We ran r²SCAN+U on K2BiCu3F12 (C2/m) and found that its enthalpy of formation is -2.27 eV per atom.